DFT results

Ti$_{6}$AlAs$_{2}$ [P$\bar{6}$2m], Cd atom occupying an Al lattice site, 25% Cd-doped
functional: DFT-r2SCAN
lattice parameter a: 6.886 Å
c lattice constant: 3.610 Å
average of the 9 shortest interatomic distances from the doping site: 2.683 Å
change in cell volume per atom: 0.853 %

NiPd$_{7}$Cu$_{2}$Ag$_{2}$ [P1]
functional: DFT-PBEsol
V/N: 14.1 Å^3/atom

CuGaAl [P4/nmm], (101) face, thickness t = 9.9 Å
functional: AM05
remark: doubtful: it includes the strain energy of another functional's geometry
surface formation energy: 1.36 J/m2

laitakarite (Bi$_{4}$Se$_{3}$) [R$\bar{3}$m], In atom occupying a Bi lattice site (6-fold site), 1/16 substitution
functional: r2SCAN-L
remark: doubtful: it includes the strain energy of another functional's geometry
substitution energy E$_{sub}$: -0.29 eV

alpha-cobalt [P6$_{3}$/mmc]
functional: PBEsol+SOC
density of states N(E) averaged over approximately E$_{F}$ ± 0.2 eV: 0.861 states/eV per atom
largest single-site spin moment (m$_{max}$): 1.551 μB
maximum absolute local orbital moment: 0.067 μB
experimental value: ordered moment 1.72 μB (for Co, 0 K, neutron diffraction)

Zr$_{5}$S$_{2}$ [C2/c]
functional: DFT-PBEsol
K$_{0}$: 132 GPa

VPd$_{14}$Ga [P4/mmm], neutral vanadium-on-Pd antisite (site 5 of 5), 32-atom supercell, referenced to the pure elements
functional: DFT-r2SCAN
energy of formation: -0.93 eV

Ca2ZnO3 [Cmc21]
functional: HSE12s
remark: doubtful
direction-averaged hole mass m$_{h}$ (harmonic mean): 2.182 m0

AuAsTe [C2/m], (100) face, thickness t = 11.8 Å
functional: MACE-MPA-0 (machine-learned potential)
surface formation energy: 0.12 J/m2

AuSnSb [P3m1], neutral Sb monovacancy, 27-site supercell
functional: r2SCAN+D3(BJ)
density of states N(E) averaged over approximately E$_{F}$ ± 0.4 eV: 0.464 states/eV per atom

ordered PbSe$_{0.6}$Te$_{0.4}$ [Immm], (010) face, thickness t = 12.5 Å
functional: HISS+SOC
VBM depth below vacuum: 4.75 eV

LaYMg$_{2}$Cd$_{4}$ [P4/mmm]
functional: DFT-r2SCAN
ρ$_{calc}$: 6.204 g/cc
average distance from each atom to its closest neighbor: 3.134 Å
lattice parameter a: 5.150 Å
c lattice constant: 7.328 Å
Cd–neighbour distance averaged over the 8 closest atoms: 3.161 Å
Mg–neighbour distance averaged over the 8 closest atoms: 3.161 Å